Simulation summary

silicon(IV) oxide in Pna2₁, #33, sheared by +2.25% between the [100] and [010] axes by DFT (PBE) -> calculated bandgap 5.6 eV; vs observed: unstrained SiO2 (quartz, P3121): band gap 9.0 eV (approximate)
lanthanum lutetium oxide in P3m1, #156, +1.5% equibiaxial strain in (0001) by r²SCAN+rVV10 -> strain energy per atom 5.158 meV atom⁻¹, ⟨σ∥⟩ (tension positive) 4.000 GPa
Zn₂HfSnO₆ in R3, #146 by DFT (PBE) -> elastic constant C33 180.6 GPa, elastic constant C44 71.38 GPa, Poisson's ratio (Hill) 0.245, longitudinal sound velocity vl (polycrystalline) 5.517 km s⁻¹, isotropic aggregate VS 3.204 km s⁻¹, Debye temperature from elastic constants 464.2 K
Ge₃Si in C2/m, #12 by DFT (PBE) -> formation energy 0.0 eV/atom
AlN in P63/mmc, started as NiAs type by LDA (VWN) (remark: doubtful: it includes the strain energy of another functional's geometry) -> total energy per atom referenced to the wurtzite (B4) structure 264.8 meV atom⁻¹
Pb3SnTi2O9 in P4mm by DFT (PBE) -> formation energy -2.0 eV/atom
SrPbTi2O6 in P4/mmm, P4/mmm order with 33% unlike pairs by PET-OMAD-S (machine-learned potential) -> average volume per atom 12 A^3/atom
NaPt2S3 in R-3m by DFT (r2SCAN) -> formation energy -0.7 eV/atom